DFT results

formula	space group	functional	remark	result
triclinic ordered Cs1.5Rb0.5PdTe1.5Se0.5	P1	r²SCAN	-	density 5.248 g/cm³; mean distance to the nearest neighbour 3.054 Å; lattice constant a 7.173 Å; lattice constant b 7.190 Å; lattice constant c 8.050 Å; mean distance from Te to its 2 nearest neighbours 2.665 Å
trigonal SnGe7Si4	P3m1	GFN1-xTB (tight binding)	-	volume 24.1 Å³ per atom
monoclinic ordered Sc0.6Al0.4N	C2/m	r²SCAN-L	-	calculated smallest direct gap 1.744 eV
tetragonal HgLi2SiSe4	I-4	r²SCAN	-	lowest optical phonon at the zone centre (negative if imaginary) 43.12 cm⁻¹
tetragonal Co2Ni2GeTi	P4mm	MACE-MPA-0 (machine-learned potential)	doubtful: it relaxed to a cell whose proportions differ from the given one's by over 8%	formation energy -0.16 eV per atom
TaNbAg	P4/nmm	r²SCAN	-	volume 17.7 Å³ per atom
Zn4Te3Se	Amm2	r²SCAN	-	hole mass (harmonic mean over directions) 0.325 m_e
NaHgSbS4	I-4	HSE12s	-	lowest optical phonon at the zone centre (negative if imaginary) 39.75 cm⁻¹